An Al atom (bonded to 3 C, and to O of the surface) of intact adsorbed AlMe3 on silanol-terminated SiO2 (α-cristobalite, (101) face) with 4.9 single ≡Si–OH sites per nm² (coverage 0.61 per nm²) was studied in r2SCAN ΔSCF on r2SCAN+rVV10 geometries (remark: its lab check passed, but had no case like this; its calibration, in a metal, may not carry over), where its core-level Al 2p3/2 binding energy (from the vacuum level of the adsorbate-free surface, calibrated to one measured line) equals 78.02 eV.

Within PBEsol ΔSCF on r2SCAN+rVV10 geometries, a surface Al atom (bonded to 7 Al, and to O of the adsorbate; 0.3 Å above the adsorbate-free surface's top heavy atom) beside intact adsorbed MoO2Cl2 on pristine Al(111) (coverage 0.91 per nm²) (remark: its lab check passed, but had no case like this; partly dissociated, with a bond stretched by over 18%; at best metastable, as a reacted form is lower) is found to have a core-level Al 2p3/2 binding energy (from the Fermi level, calibrated to one measured line) of 72.77 eV and a core-level Al 2p3/2 binding-energy shift (relative to the substrate's own line) of 0.12 eV.

Within RPBE ΔSCF on r2SCAN+rVV10 geometries, a surface Al atom (bonded to 6 Ni and 2 Al, and to O of the adsorbate; 0.2 Å above the adsorbate-free surface's top heavy atom) beside reacted MoOCl4 (split into Cl3MoO (on Al and Ni) and Cl (on Al and Ni)) on NiAl(110) (clean surface) (coverage 1.08 per nm²) (remark: its lab check passed, but had no case like this; its calibration, in a metal, may not carry over; other products may be lower) is found to have a core-level Al 2p3/2 binding energy (from the Fermi level, calibrated to one measured line) of 72.97 eV.

A surface Al atom (bonded to 3 O, and to Cl of the adsorbate; 0.4 Å above the adsorbate-free surface's top heavy atom; one of 3 alike) beside intact adsorbed AlCl3 on clean α-Al2O3(0001) (coverage 0.73 per nm²) was studied in PBEsol ΔSCF on r2SCAN+rVV10 geometries (remark: its lab check passed, but had no case like this; its calibration, in a metal, may not carry over), where its core-level Al 2p3/2 binding energy (from the vacuum level of the adsorbate-free surface, calibrated to one measured line) equals 78.98 eV.

Within PBEsol ΔSCF on r2SCAN+rVV10 geometries, a surface Al atom (bonded to 3 N, and to Cl of the adsorbate; 0.1 Å below the adsorbate-free surface's top heavy atom; one of 2 alike) beside intact adsorbed SiH2Cl2 on AlN(10-10) (clean surface) (coverage 1.08 per nm²) (remark: its lab check passed, but had no case like this; its calibration, in a metal, may not carry over; at best metastable, as a reacted form is lower) is found to have a core-level Al 2p3/2 binding energy (from the vacuum level of the adsorbate-free surface, calibrated to one measured line) of 78.17 eV.

A surface Al atom (bonded to 6 Ru and 4 Al, and to Ru of the adsorbate; 0.3 Å below the adsorbate-free surface's top heavy atom) beside intact adsorbed (benzene)(1,3-cyclohexadiene)ruthenium on RuAl(110) (clean surface) (coverage 1.00 per nm²) was studied in r2SCAN ΔSCF on r2SCAN+rVV10 geometries (remark: its lab check passed, but had no case like this; partly dissociated, with a bond stretched by over 18%; its calibration, in a metal, may not carry over; at best metastable, as a reacted form is lower), where its core-level Al 2p3/2 binding energy (from the Fermi level, calibrated to one measured line) equals 71.47 eV.

An Al atom (in AlCl2H5HfN3; bonded to 2 N and 2 Cl) of the adsorbed product of the step Hf-N-H* + AlCl3 → Hf-N-AlCl2* + HCl (earlier: HfCl4 binds at N-H and loses Cl as HCl, then NH3 replaces the grafted group's Cl with NH2, releasing HCl (three times)) on β-Si3N4(0001) termination carrying 6.0 NH2 + 6.0 NH per nm² (coverage 0.67 per nm²) was studied in HSE06 ΔSCF on r2SCAN+rVV10 geometries (remark: its lab check passed, but had no case like this; its calibration, in a metal, may not carry over; the product may have lower forms), where its core-level Al 2p3/2 binding energy (from the vacuum level of the adsorbate-free surface, calibrated to one measured line) equals 77.39 eV.